MnCr2WO8 (Cmmm), V_O (q = 0) center (next to 2 Cr and 1 Mn), supercell size: 24 atoms by PBEsol+DMFT (remark: not the ground state) → long-time d-shell moment in the paramagnet (maximum over sites) 3.859 Bohr magnetons, instantaneous d-shell moment (maximum over sites) 3.937 Bohr magnetons
Ti2PtSe6 (P-31m) by rev-vdW-DF2 → C44 9.37 GPa, frequency of the highest optical mode at Γ in the computed cell 270.8 1/cm, νH 0.317
Au9Ag2Sn (P4/mmm), Ag_Au (q = 0) center (site 3 of 4), supercell size: 24 atoms by DFT-r2SCAN → mean density of states in a window of roughly ±0.4 eV centred on EF 0.319 states/eV per atom
Al3PAsSb (P1), Ti_Al center (site 6 of 6), 1 in every 24 substituted by DD-r2SCANH → calculated widest DOS gap near the Fermi level EF 1.353 eV, calculated highest occupied to lowest unoccupied eigenvalue gap 1.353 eV, net magnetic moment of the simulation cell (spin only) 1 Bohr magnetons, maximum local spin moment 0.899 Bohr magnetons